Task: estimate the vdW-DF2 result for RbCaF3 in Pm-3m.
Answer: E_form -3.79 eV per atom

Q: What does r2SCAN+D3 give for BaSn5 in P6/mmm?
A: The E_form is -0.32 eV per atom.